DFT results

HSE06 gives monoclinic NaV₃O₇ in No. 5 a theoretical VBM–CBM gap of 2.04 eV. r²SCAN gives a (112̄0)-oriented hexagonal Nb₂Ni₃Ga surface in No. 194 (remark: on (11−20), with the saddle 0.93 eV below the gas) a H₂S dissociation barrier starting from the gas-phase molecule at the r2SCAN level of 0.00 eV. r²SCAN predicts that cubic NdPd₃S₄ in No. 223 (remark: 4f moments left out) has a net magnetization of 0.00 μB/atom. HSE06 gives tetragonal ordered ZnSe₀.₂S₀.₈ in No. 119 a formation enthalpy of -0.95 eV/atom. HSE06+D3 predicts that chalcopyrite BeSnP₂ has a formation enthalpy of -0.29 eV/atom. r²SCAN predicts that a (112)-oriented tetragonal Y₂AlH₂ surface in No. 139 has a workfunction of 2.84 eV. r2SCAN+rVV10 gives a (150)-oriented orthorhombic Ca₂CdP₂ surface in No. 36 a γ_surf of 1.01 J/m^2. r²SCAN predicts that hexagonal Sm₃Hg₅In in No. 193 has a density of 11.52 g/cc, an E_hull (compound itself excluded from the hull) of 4 meV/atom and a N(EF) of 0.51 per eV per atom. r²SCAN gives a (100)-oriented monoclinic Ba₆Sc₂Al₄O₁₅ surface in No. 13 (remark: with the H2O split) an E_ads(H₂O) of -1.60 eV. r²SCAN predicts that ScTi2N2 in Immm has a surface formation energy of the most favourable termination of the easiest face at the N-rich extreme of 1.60 J/m^2 and an electron work function for the energetically most favorable surface orientation and termination in the nitrogen-rich limit of 3.05 eV. the study of a defect (r2SCAN, against HSE06's band edges, with one trapped carrier's self-interaction removed) gives Ge on P's site in AgMoO2(PO4) in P21/c a formation energy of the defect with the Fermi level at mid-gap, under growth conditions that favour it of 1.62 eV. r²SCAN predicts that CdCN2 in R-3m has a formation enthalpy of -0.02 eV/atom. HSE06 predicts that orthorhombic CuCdGaS₃ in No. 20 has a theoretical smallest direct band-gap energy Eg,dir of 1.88 eV. BEEF-vdW, on RPBE's structures predicts that a (112̄0)-oriented rhombohedral Dy₂Fe₁₇C₃ surface in No. 166 has an O adsorption energy (BEEF-vdW) of -2.24 eV, a C adsorption energy (BEEF-vdW) of 1.08 eV and an E_ads(C) − E_ads(O) (BEEF-vdW) of 3.32 eV. r2SCAN, against HSE06's band edges predicts that a B-for-C substitution in rhombohedral Ag₂Zn(CO₃)₂ in No. 148 has an acceptor charge transition level referenced to the VBM of 1.30 eV and a deepest defect level measured from the nearest band edge of 1.30 eV. r²SCAN gives triclinic MnHf₁₅O₃₂ in No. 1 a cell volume per atom of 11.1 Å³ per atom.